{"formula": "reaction TiF4(g) + 37/12 SiH3CH3(g) → TiSi2(s) + 1/3 SiF3CH3(g) + 3/4 SiF4(g) + 13/4 H2(g) + 11/4 CH4(g)", "xc": "rev-vdW-DF2", "remark": "this method missed its lab check, putting depositions too far uphill", "ΔE_elec of reaction [eV]": -2.28, "Gibbs reaction energy at 200 °C, all gases at 1 bar each [eV]": -3.42, "Gibbs reaction energy at 300 °C, all gases at 1 bar each [eV]": -3.67, "Gibbs reaction energy at 400 °C, all gases at 1 bar each [eV]": -3.92}
{"formula": "diffusion of Ga along the Σ11 (113)[1-10] symmetric tilt GB in fcc Ir", "xc": "r²SCAN", "remark": "this method missed its lab check", "segregation energy relative to the most stable site in bulk Ir (negative = favourable) [eV]": -0.34}
{"formula": "amorphous In-Ga oxide (In:Ga = 2:1)", "case": "O atom (bonded to 4 In; 2.32 Å from the defect) at interstitial H (charge +1; as a hydroxyl; nearest metals In at 2.3 Å, In at 2.5 Å, In at 2.8 Å, In at 2.8 Å and In at 2.8 Å)", "xc": "LAK on r²SCAN geometries", "remark": "such values missed their lab check; a learned potential made the glass", "¹⁷O quadrupole coupling C_Q (eQV_zz/h) [MHz]": -2.43}
{"formula": "m-hafnium oxide", "case": "complex of calcium substituting for hafnium and an oxygen monovacancy (Ca_Hf–V_O), charge -1, spin 1/2, on the O site with 3 Hf at a mean 2.08 Å, about C1 symmetry, nucleus: O with 3 Hf at 2.06 to 2.11 Å, 2.11 Å from the atom with the most spin", "xc": "r²SCAN on HSE06 geometries", "remark": "in a test radical the isotropic part was over 25% off the all-electron value", "a_iso(¹⁷O) [MHz]": -9.66, "A_dip(¹⁷O) (A∥ = A_iso + 2A_dip) [MHz]": -3.65}
{"formula": "In-on-Hf substitutional defect near the amorphous HfO2/amorphous InGaZnO4 heterointerface", "case": "within a-HfO2, 0.4 Å beyond interface 1, first shell of 6 O", "xc": "HSE", "remark": "one site in one model; this method missed its lab check", "isotropic 17O hyperfine splitting constant of the atom bearing the most spin density, in the 0 charge state [MHz]": -92.5}
{"formula": "low quartz (silica)", "case": "complex of sulfur substituting for oxygen and fluorine at an interstitial site (S_O–F_i), charge 0, spin 1/2, about C1 symmetry, nucleus: O with 2 Si at 1.61 to 1.62 Å, 3.19 Å from the atom with the most spin", "xc": "HSE", "site-projected net spin of p character (PAW sphere) [electrons]": 0.006}
{"formula": "N₂H₄* → 2 NH₂* on Cl-precovered Mo(321) (7.2 Cl/nm²)", "case": "slab area 1.11 × 10⁻¹⁴ cm² per cell", "xc": "rev-vdW-DF2", "remark": "not checked against measurements", "energy of reaction with all species adsorbed separately [eV]": -2.67}
{"formula": "amorphous In-Ga-Zn oxide (In:Ga:Zn = 3:1:1)", "case": "O atom (bonded to 2 In and 1 Ga; 3.39 Å from the defect) at interstitial H (charge +1; as a hydroxyl; nearest metals In at 2.6 Å, Ga at 2.7 Å, In at 2.7 Å, In at 2.9 Å and In at 3.0 Å)", "xc": "LAK on r²SCAN geometries", "remark": "such values missed their lab check; a learned potential made the glass", "¹⁷O quadrupole coupling C_Q (eQV_zz/h) [MHz]": 2.20}
{"formula": "non-crystalline In–Ga–Zn oxide with [In]:[Ga]:[Zn] = 3:2:1", "case": "In atom (bonded to 5 O; 3.53 Å from the defect) at an O vacancy (charge +2; the missing O was bonded to 4 In; nearest metals In at 2.4 Å, In at 2.4 Å, In at 2.6 Å, In at 2.7 Å and Ga at 3.3 Å)", "xc": "HSE06 on r²SCAN geometries", "remark": "such values missed their lab check, which had only other elements; a learned potential made the glass; includes a lasting rearrangement of the glass", "¹¹⁵In quadrupolar coupling constant C_Q [MHz]": -160}
{"formula": "amorphous In-Ga-Zn oxide (In:Ga:Zn = 1:3:2)", "case": "O atom (neighbours Ga at 1.87 Å (which has 4 O), In at 2.14 Å (4 O), In at 2.15 Å (5 O); 3.89 Å from the defect) at interstitial H (charge -1; as H on metal; nearest metals In at 1.8 Å, In at 2.3 Å, Ga at 2.4 Å, Ga at 2.7 Å and Ga at 3.1 Å)", "xc": "r²SCAN", "remark": "not checked against measurements; a learned potential made the glass; usually not the lowest form at this charge; includes a lasting rearrangement of the glass; without the cell's charged background, about 0.2 eV higher per unit of positive charge; with the core hole its sign may differ", "initial-state O 1s core-level binding energy shift relative to the O average in the defect-free film [eV]": 0.11, "change in the atom's initial-state O 1s binding energy on introducing the defect [eV]": 0.47}
{"formula": "Pt(111)/w-AlN(0001)/Pt(111) capacitor in short circuit", "case": "8 cation planes thick, fcc Pt strained to fit the film, abrupt single-domain model, with 1/3 H added for each outermost cation at its top interface", "xc": "LDA on r²SCAN+rVV10 geometries", "remark": "not checked against measurements; an electrode reconstructed", "ferroelectric modulation of the two-interface mean electron barrier (P↑ minus P↓) [eV]": 0.00, "Eup − E_down per unit area [J/m2]": 0.43}
{"formula": "interstitial C near the interface of Al2O3 on 4H-SiC(0001)", "case": "0.5 Å into the amorphous Al2O3 from interface 2, the C face, (000-1), of 4H-SiC against Al2O3, bonded to 1 C + 3 Si at charge +2, bonded to 2 Al + 1 C + 1 Si at charge -4", "xc": "r²SCAN", "remark": "one site in one model; includes a wider rearrangement of the stack; involves a charge that breaks a bond of the interface's own; not converged with the cell's size; its depth differs with its charge; the same calculation in HSE06 missed its lab check", "defect effective U parameter centered on charge state 0 [eV]": 1.23}